Calculations on La2O3(0001) (P-3m1) covered by SrMg(111) (Pm-3m) with r²SCAN+rVV10 (remark: this method failed a lab check: work of separation) yield a W_sep of 0.96 J/m2.

With r²SCAN+rVV10, we obtain for InGaP2(100) (P-4m2) [zincblende (110)] covered by PtSn2(111) (Fm-3m) (remark: this method failed a lab check: work of separation) a W_sep of 0.98 J/m2.

With r²SCAN+rVV10, we obtain for ZnSnF6(01-12) (R-3) covered by MoTe2(001) (P21/m) (remark: this method failed a lab check: work of separation) a W_sep of 0.20 J/m2.

With r²SCAN+rVV10, we obtain for the Mo(110)–C-terminated ζ-Fe2N-type W2C(110) interface a W_sep of 4.48 J/m2, a W_adh (upper limit 2 × metal surface energy) of 4.48 J/m2, a Young–Dupré contact angle of 71 degrees and a separation between the metal and substrate slabs of 1.60 Å.

Calculations on the TiAl(101)–Zr-terminated orthorhombic perovskite-type CaZrO3(010) interface with r²SCAN+rVV10 (remark: this method failed a lab check: a work of adhesion's change between two substrates) yield a W_sep of 1.72 J/m2, a W_adh (upper limit 2 × metal surface energy) of 1.72 J/m2 and a Young–Dupré contact angle of 99 degrees.

With r²SCAN+rVV10, we obtain for ZnV2O6(10-1) (C2/m) covered by Y2SiO5(20-1) (C2/c) a W_sep of 1.24 J/m2, a smallest cross-interface atomic separation of 1.77 Å and an interface dipole potential step ΔV of -1.00 eV.

With r²SCAN+rVV10, we obtain for I4/mmm SrO2(001) on P-3m1 Hf2N2S(01-11) a W_sep of 0.96 J/m2, a smallest cross-interface atomic separation of 2.42 Å and an interface dipole potential step ΔV of -2.13 eV.

Calculations on AlTaO4(010) (Pbcn) covered by Co(0001) (P63/mmc) with r²SCAN+rVV10 (remark: this method failed a lab check: work of separation) yield a W_sep of 1.37 J/m2.

With r²SCAN+rVV10, we obtain for R-3m As(0001) on P-4m2 InGaSb2(100) [zincblende (110)] (remark: this method failed a lab check: work of separation) a W_sep of 0.27 J/m2.

With r²SCAN+rVV10, we obtain for the Mg(0001)–B-terminated aluminium diboride-type AlB2(10−14) interface (remark: this method failed its lab check) a W_sep of 2.11 J/m2, a W_adh (upper limit 2 × metal surface energy) of 1.33 J/m2 and a Young–Dupré contact angle of 0 degrees.

Calculations on the Cu(001)–Sr-terminated orthorhombic perovskite-type SrSnO3(010) interface with r²SCAN+rVV10 (remark: this method failed a lab check: a work of adhesion's change between two substrates) yield a W_sep of 0.88 J/m2, a W_adh (upper limit 2 × metal surface energy) of 0.88 J/m2 and a Young–Dupré contact angle of 124 degrees.

With r²SCAN+rVV10, we obtain for I-42d AgInS2(101) on I4/mmm Sr4As2O(110) a W_sep of 1.18 J/m2, a smallest cross-interface atomic separation of 2.58 Å and an interface dipole potential step ΔV of 2.94 eV.